DFT results

Crystal  Symmetry  System  Method  Remark  Result
Zr2Mn3Ni(0001) slab  R-3m  slab: large  RPBE  -  adsorption energy of atomic hydrogen at the GGA-RPBE level -0.68 eV; adsorption energy of atomic nitrogen at the GGA-RPBE level -1.92 eV; RPBE adsorption energy difference E_ads(H) − E_ads(N) 1.24 eV
Ba4Ru3O10(010) slab  Cmce  -  DFT-r2SCAN  on (010), next to Ba and O  H2 dissociated-state energy with the fragments next to each other (r2SCAN meta-GGA) 0.29 eV
AgC3O3N2H3S  P2_1/c  -  DD-RSH-CAM with spin-orbit coupling  -  offset of the lowest direct gap above the band gap calculated with DD-RSH-CAM 0.14 eV
YSI  Pmmn  -  the study of doping limits (r2SCAN+rVV10, against HSE06's band edges)  -  n-type doping limit below the conduction band minimum -0.33 eV; p-type dopability limit above the valence band edge 0.25 eV
MgPtIn  Pnma  (100) surface  DFT-r2SCAN  -  surface energy 1.01 J/m^2
Nb3GeN  Cmcm  -  DFT-HSE06  -  calculated VBM–CBM gap 0.00 eV
Al4Si2O8(OH)F3  Pc  -  DFT-r2SCAN  -  magnetic moment 0.00 μB/atom
zinc-blende SnGe  -  face: (1 1 0)  RPBE  on (110)  potential of zero charge (RPBE) -0.56 V; C_dl (RPBE) 15.2 μF/cm²
RuAl15C8  P3m1  -  DFT-r2SCAN  -  magnetic moment 0.00 μB/atom
Cs2Pb2Te3  C2/c  -  r2SCAN+rVV10  -  ρ 5.91 g/cc; formation energy ΔE_cp relative to the most competing phases 4 meV per atom; E_coh per atom 3.02 eV/atom
RbPaF6  Cmme  -  r2SCAN+rVV10  -  barrier height for layer gliding 5.28 meV Å⁻²; sliding energy barrier (higher value if there are two interlayer gaps) 5.28 meV Å⁻²
V4AlC3 MAX phase  -  dilute Ga dopant  DFT-r2SCAN  -  ΔH_sol(Ga on C site) 3.90 eV; ΔH_sol(Ga on C site) at saturation 4.00 eV; volume change per Ga atom substituting for C 10.7 Å3